Formula; System; Method; Minimum Si–N bond length [Å]; Largest bond length d(Si–N) [Å]; Si–S bond length to the adsorbate [Å]
bare (10-10) β-Si3N4; "surface Si atom (bonded to 3 N, and to S of the adsorbate; 0.2 Å above the adsorbate-free surface's top heavy atom) beside intact adsorbed H2S, adsorbed at a surface density of 0.76 × 10¹⁴ per cm²"; r2SCAN+rVV10; 1.65; 1.68; 2.37